Q: What does RPBE give for Co diffusion along the coincidence-site-lattice interface between Cu(111) and Al-terminated α-Al2O3(0001) (13:4 supercell match, relative rotation 13.9°, with the strain (-4.2% and -4.2%) applied to Al2O3) (remark: the same calculation in r2SCAN missed its lab check; an idealized interface; the cell's two interfaces act on each other across the thin layer)?
A: The Co_Cu–V_Cu pair migration barrier along [-101] is 1.55 eV, the Co_Cu–V_Cu pair migration barrier along [1-21] is 1.55 eV, the Em^[-101] (Co interstitial/interstitialcy) is 0.94 eV and the Em^[1-21] (Co interstitial/interstitialcy) is 0.94 eV.

Q: What does RPBE+D4 give for Co diffusion along the coincidence interface of Cu(111) with two sheets of graphene (matched at 12:13 surface cells, rotated by 16.1°, graphene strained by -1.5% and -1.5%) (remark: the same calculation in r2SCAN missed its lab check; an idealized interface)?
A: The Co_Cu–V_Cu pair migration barrier along [-101] is 0.96 eV and the Co_Cu–V_Cu pair migration barrier along [1-21] is 0.96 eV.